Calculated properties

1. wurtzite GaN (space group P63mc), Ca on Ga's site next to Li on Ga's site, charge -2, spin 1/2, about Cs symmetry: PBEsol on HSE06 geometries net spin on all the Ca atoms 0.04 electrons, net spin on all the Ga atoms 0.00 electrons, net spin on all the Li atoms 0.00 electrons, net spin on all the N atoms 0.95 electrons
2. monoclinic HfO₂ (space group P2₁/c), interstitial hydrogen atom adjacent to calcium at the hafnium position (Hᵢ–Ca_Hf), q = 0, S = 1/2, approximately C1 symmetry: DD-PBE0 on HSE06 geometries (remark: this charge is never the stable one) net spin on all the Ca atoms 0.01 electrons, net spin on all the H atoms 0.00 electrons, net spin on all the Hf atoms -0.03 electrons, net spin on all the O atoms 1.03 electrons
3. beta-Ga₂O₃, calcium at the gallium position (Ca_Ga), q = 0, S = 1/2, 6-fold coordinated Ga site with a mean O–Ga distance of 2.00 Å, approximate C1 symmetry: r²SCAN on HSE06 geometries net spin on all the Ca atoms 0.00 electrons, net spin on all the Ga atoms -0.02 electrons, net spin on all the O atoms 1.02 electrons
4. monoclinic ZrO₂ (space group P2₁/c), calcium at the zirconium position (Ca_Zr), q = -1, S = 1/2, approximately C1 symmetry: r²SCAN on HSE06 geometries (remark: this charge is never the stable one) net spin on all the Ca atoms 0.00 electrons, net spin on all the O atoms 1.04 electrons, net spin on all the Zr atoms -0.04 electrons